Crystal  Symmetry  System  Theory  Remark  Result
InGaZnO₄ in a low-density amorphous state at 5.53 g/cm³  -  O atom (bonded to 3 In; 2.79 Å from the defect) at an O vacancy holding one H (charge +1; as H on metal; the missing O was bonded to 1 In, 1 Ga and 1 Zn; nearest metals Zn at 1.9 Å, In at 2.1 Å, Ga at 2.7 Å, Zn at 3.4 Å and Zn at 3.4 Å)  r2SCAN  not checked against measurements; a learned potential made the glass; includes a lasting rearrangement of the glass; without the cell's charged background, about 0.2 eV higher per unit of positive charge; with the core hole its sign may differ  initial-state O 1s binding-energy shift (relative to its element's mean in the defect-free film) 0.01 eV; initial-state O 1s binding-energy shift (relative to the same atom without the defect) 0.09 eV
surface reaction PF₃_ads → PF₂_ads + F_ads on single-crystal Rh(111)  -  -  optB88-vdW//rev-vdW-DF2  not checked against measurements  reaction energy (each species adsorbed separately) 0.46 eV
pair of neutral K and Ge atoms in vacuum  -  energy: CM frame, scattering: classical, potential: repulsive part, state: lowest found  scalar-relativistic ωB97M-V  not checked against measurements  momentum-transfer cross section (at 100 eV) 3.83 Å²; momentum-transfer cross section (at 300 eV) 2.19 Å²; momentum-transfer cross section (at 1000 eV) 1.08 Å²; momentum-transfer cross section (at 3000 eV) 0.530 Å²
[Zn(H₂O)₆]^2+ + C₅H₅N <=> [Zn(C₅H₅N)(H₂O)₅]^2+ + H₂O (aqueous)  -  ligand, in any protonation state: pyridine  ωB97M-V/C-PCM//B3LYP-D4 with no outer waters  the same calculation in ωB97M-V/SMD missed its lab check  log10 of the binding constant at 25 °C 2.7
Ru(hfac) adsorbed on Ru(0001)  -  hfac: hexafluoroacetylacetonate  RPBE//rev-vdW-DF2  the same calculation in rev-vdW-DF2 missed its lab check  formation energy (against Ru(s), H2O(g), CH4(g), HF(g) and H2(g)) 12.73 eV
HF₂⁻-induced splitting of Al(OH)₂(H₂O)-NHAl(OH)₂(H₂O) (AlN model cluster) at its Al–N bond under aqueous conditions  -  pathway with the entering group first bound to the metal, at 1 M etchant with 3 more explicit waters  ωB97M-V/SMD//B3LYP-D4  this method missed its lab check; the change with temperature is unreliable; the metal has fewer neighbors than in many solids, so may react far more easily than its film; the metal may hold too few waters; ωB97M-V's barriers on metals are below measured ones; forms with a further bridge, which can be much lower, were left out  Gibbs energy barrier at 80 °C (largest rise from the reactants or any minimum reached first) 44.1 kJ/mol; log10 of the Eyring rate per bond in s⁻¹ (80 °C, 1 mol/L of etchant) 6.3
monoclinic YAl₃N₄  Cm  As_Y, alloy with ordered site occupancies  HSE06  a further charge may be stable  highest stable charge 2 e; lowest stable charge 0.00 e
aqueous conversion of [Al(HP2O7)(OH)(H2O)3]⁻ (octahedral, singlet, ligand bound by 2 phosphoryl O, protonated at phosphoryl O) to [Al(H2P2O7)(OH)2(H2O)2]⁻ (octahedral, singlet, ligand bound by 2 phosphoryl O, protonated at phosphoryl O ×2)  -  balanced by liquid water; ligand, in any protonation state: pyrophosphate  ωB97M-V/SMD//B3LYP-D4 with no outer waters  not checked against measurements  standard Gibbs energy change at 25 °C 7.5 kJ/mol
Cu(100), with half a layer of Cl in fourfold hollows (c(2×2))  -  surface Cu atom (bonded to 2 Cl and 8 Cu; 1.7 Å below the surface's top heavy atom; one of 16 alike)  r²SCAN on r²SCAN+rVV10 geometries  -  Bader charge of Cu (ground state) 0.25 e; Bader charge of Cu (with the core hole, counting its charge) 0.76 e
amorphous HfO2 with 6.7 OH per nm²  -  reaction pyrrole → NC4H4* + H* (by N-H scission), 1.19 nm² cell, gas at 10 Pa  transition-state theory on HSE06-D3(BJ)//r²SCAN+rVV10  r2SCAN+rVV10 missed its lab check on sticking probabilities; a higher saddle may lie on the way; an approximate top, which may be no true saddle; one patch of a glass that a learned potential made; the product can fall back, so it assumes a further step that takes 1 s; with estimated vibrations  log10 of the net rate per site in s⁻¹, ignoring competing reactions (150 °C) -4.2; log10 of the net rate per site in s⁻¹, ignoring competing reactions (250 °C) -5.9; log10 of the net rate per site in s⁻¹, ignoring competing reactions (350 °C) -7.0; log10 of the net rate per site in s⁻¹, ignoring competing reactions (450 °C) -7.8
InMe3 adsorbed on Si(100)-(2×1), with one H on each dimer atom  -  coverage 0.85 per nm², intact  CCSD(T)-corrected RPA+rSE//r²SCAN+rVV10  not checked against measurements; at best metastable, as a reacted form is lower in r2SCAN+rVV10  adsorption energy (negative if bound) -0.49 eV
the reaction CH3NCCH2* → CH2CNCH2* + H* on Si-terminated CoSi2(111)  -  -  rev-vdW-DF2  -  C-H distance in the transition state (breaking bond) 1.77 Å; magnitude of the transition state's imaginary frequency (rigid slab) 480 cm-1; net Bader charge on the adsorbate in the transition state -1.75 e; zero-point correction to the forward barrier -0.16 eV
β-trisilicon tetranitride  -  Fe_Si, charge +1, spin 5/2, about Cs symmetry, nucleus: N with 2 Si at 1.70 to 1.72 Å and 1 Fe at 1.84 Å, 1.84 Å from the atom with the most spin, mean of 2 alike  HSE06  a state with opposed spins is lower; not HSE06's ground state  net p spin on the atom (in its PAW sphere) 0.074 electrons
SiCl3N(C(CH3)(NCH3))(CH3) adsorbed on Si-terminated MnP-type RhSi(011) (axes b < a < c)  -  -  r²SCAN+rVV10//rev-vdW-DF2  the same calculation in rev-vdW-DF2 missed its lab check on binding energies; a lower, chelated state may have been missed  harmonic free energy of adsorption at 10 Pa (200 °C) 0.02 eV; harmonic free energy of adsorption at 10 Pa (300 °C) 0.33 eV; harmonic free energy of adsorption at 10 Pa (400 °C) 0.64 eV
SiH₄* → SiH₃* + H* on Si-precovered Ni/Si-terminated NiSi(111) (2.6 Si/nm²)  -  surface cell area 1.16 nm²  r²SCAN+rVV10//rev-vdW-DF2  the same calculation in rev-vdW-DF2 missed its lab check on clean surfaces' barriers; the clean surface's value is doubtful; it binds differently on the clean surface  energy of the transition state less that on the clean surface, both relative to the gas 0.17 eV
vacant O site near the boundary between non-crystalline Al₂O₃ and non-crystalline InGa₃Zn₂O₈  -  5.2 Å into the amorphous Al2O3 from interface 1, total charge +2, reaction: H in the O vacancy + H on a nearby anion → the vacancy + H2  r2SCAN  one path at one site in one model; the H2 is bound to the site; the products have a lower arrangement; not checked against measurements  reverse barrier 0.10 eV
4H-carborundum  -  N_C–v_Si center, 4H polytype, charge -1, spin 1, on the hexagonal site of C and the quasi-cubic site of Si, about Cs symmetry, nucleus: Si with 4 C at 1.82 to 1.92 Å, 3.67 Å from the atom with the most spin  HSE06  -  net spin on the atom (in its Voronoi cell) 0.002 electrons; net s spin on the atom (in its PAW sphere) -0.003 electrons; net p spin on the atom (in its PAW sphere) -0.005 electrons; net d spin on the atom (in its PAW sphere) 0.006 electrons
amorphous SiO₂ with 4.1 OH/nm²  -  reaction PhCOOH → C7H5O2* + H* (by O-H scission, opening one of the surface's Si-O bonds; PhCOOH = benzoic acid), 1.45 nm² supercell  r²SCAN+rVV10  not checked against measurements; one patch of a glass that a learned potential made; the slab has a lower form  reaction energy (from the separated reactants to the adsorbed products) -0.59 eV
Pb segregated at the Σ5 (310)[001] symmetric tilt grain boundary in fcc Au  -  optimal segregation site, A = 0.54 nm² per solute atom  r2SCAN  -  shortest Pb-Au distance from the solute 2.95 Å; Bader charge of the Pb solute 0.79 e; Voronoi volume of the Pb solute 22.1 Å³
monoclinic Sr₄Hf₃O₁₀  P2₁/c  -  PBEsol  the Ruddlesden-Popper cell can't hold tilts that may lower it  static dielectric constant (at 0 K) 26.2
reaction Ni(EtCp)2* → Ni(cyclo[C(CHCH3)CHCHCHCH])(EtCp)* + H* on Ni-terminated δ-Ni2Si(100) (axes b < a < c) precovered with 22.9 Ni per nm²  -  surface cell area 1.57 nm²  RPBE//rev-vdW-DF2  -  activation barrier from the adsorbed reactant 0.45 eV; energy of the transition state relative to the gas-phase reactant 0.02 eV; energy of the transition state less that on the clean surface, both relative to the gas -0.21 eV
amorphous Al₂O₃ with 7.2 OH/nm²  -  reaction [C2H3O2]* + WF6 → F* + [C2H3O2]WF5* at a full inhibitor layer of acetic acid (bound by AcOH + OH* → C2H3O2* + H2O; 5.4 per nm²), 1.11 nm² slab cell, gas phase at 10 Pa  transition-state theory on optB88-vdW//r²SCAN+rVV10  not checked against measurements; an unconfirmed saddle; one patch of a glass that a learned potential made; other bonds change too; the product can fall back, so it assumes a further step that takes 1 s; the reference layer relaxed to a lower form; the slab has a lower form; with estimated vibrations  log10 of the net rate per site in s⁻¹, ignoring competing reactions (250 °C) -15.7; log10 of the net rate per site in s⁻¹, ignoring competing reactions (400 °C) -15.1; log10 of the net rate per site in s⁻¹, ignoring competing reactions (550 °C) -14.7
pair of neutral Cd and Os atoms in vacuum  -  lowest-energy spin-unrestricted solution found  scalar-relativistic ωB97M-V  unlike r2SCAN's  net number of unpaired spins (2 Å apart) 2
aqueous conversion of [In(C6H5O7)(OH)(H2O)2]⁻ (octahedral, singlet, ligand bound by 1 alcohol OH and 2 carboxyl O, protonated at coordinated alcohol O) to [In(C6H5O7)(OH)(H2O)3]⁻ (capped trigonal prismatic, singlet, ligand bound by 1 alcohol OH and 2 carboxyl O, protonated at coordinated alcohol O)  -  balanced by liquid water; ligand, in any protonation state: citrate  ωB97M-V/SMD//B3LYP-D4 with 12 explicit outer waters and a learned potential's vibrations  not checked against measurements; unsure by about 10 kJ/mol  standard Gibbs energy change at 25 °C 18.0 kJ/mol
gaseous InH2(NH2)⁺  -  doublet, cation of: amidodihydridoindium  ωB97X-D3(BJ)  -  zero-point energy 0.975 eV; lowest harmonic wavenumber 61 cm-1; highest harmonic wavenumber 3541 cm-1
Si₀.₅Ge₀.₅(100)(2×1) with one H at each end of every dimer, after taking up 4.9 × 10¹⁴ HCl/cm²  -  recoil ejection of Cl from the surface, PKA: outermost Cl with 1 Cl–Si bond to the surface, E_PKA = 4.294 eV, direction: outward normal, cell: 1.22 nm², temperature: 0 K, one trajectory  r²SCAN molecular dynamics  -  force pulling the Cl back (at 10.64 fs) 2.02 eV/Å; force pulling the Cl back (at 23.37 fs) 2.51 eV/Å; force pulling the Cl back (at 38.77 fs) 2.66 eV/Å; force pulling the Cl back (at 80.57 fs) -1.61 eV/Å; force pulling the Cl back (at 131.17 fs) 1.22 eV/Å
interstitial O in amorphous In-Ga-Zn-O with an In:Ga:Zn atomic ratio of 1:4:1  -  at a site where it rests at charge 0 as a peroxide ion, with O bonded to Ga at 2.06 Å, In at 2.26 Å, Zn at 2.29 Å, and O bonded to Ga at 1.97 Å, In at 2.17 Å  HSE06  a learned potential made the glass; not checked against measurements, and a related check on crystals missed; the RPA puts such levels lower in energy; one site in one model  transition level below conduction band (0/-2) 1.13 eV
amorphous In-Ga-Zn oxide (In:Ga:Zn = 4:2:3)  -  In atom (with a share of the trapped electrons; neighbours O at 2.08, 2.13 and 2.17 Å; nearest metal In at 2.84 Å; 1.72 Å from the defect) at an O vacancy (charge 0; the missing O was bonded to 2 In and 2 Zn; nearest metals In at 1.7 Å, In at 2.2 Å, Zn at 2.2 Å, Zn at 2.6 Å and In at 3.4 Å)  r2SCAN  such values missed their lab check, which had only other elements; a learned potential made the glass  quadrupole coupling C_Q of ¹¹⁵In -204 MHz; field-gradient asymmetry η 0.55
R3m-phase InGaZnO₄ doped on the Ga site at Hf/(Hf + Ga) = 11.1 at.% (1.4×10²¹ Hf atoms/cm³)  -  periodically doped crystal, Ga and Zn segregated by layer, neutral dopants, cell held at the pristine r2SCAN size and shape, no spin-orbit interaction  r2SCAN  not checked against measurements  number of free electrons per dopant 1
near-interface As dangling bond back-bonded to one Al, one Ga and one In in Al₂O₃/As-terminated In₀.₅Ga₀.₅As(001)  -  depth 1.1 Å in the In₀.₅Ga₀.₅As, upper As-terminated (001) face against Al₂O₃, interface 1  HSE06  one site in one model; shallow levels aren't counted  stable charge across the gap of In0.5Ga0.5As 1 e
silicon nitride wet-etch step in which two HF molecules cleave the Si-N bond of the model cluster Si(NH₂)₃-NHSiH₃ in water  -  explicit solvation by 3 extra waters, 1 molar etchant in preassociated form, associative channel  PBE0-D3(BJ)/SMD//B3LYP-D4  this method missed its lab check; the change with temperature is unreliable; probably overstates the barrier, as another protonated group would leave first; ωB97M-V's Si-N barriers are far below those from measured etch rates  log10 of the Eyring rate per bond in s⁻¹ (80 °C, 1 mol/L of preassociated etchant) 6.0
the reaction Al(CH3)* → Al* + CH3* on Al/Sc-terminated Al3Sc(111) precovered with 13.8 Al per nm²  -  1.16 nm² cell  rev-vdW-DF2  this method puts whole depositions too far uphill  reaction energy (each species adsorbed separately) 0.39 eV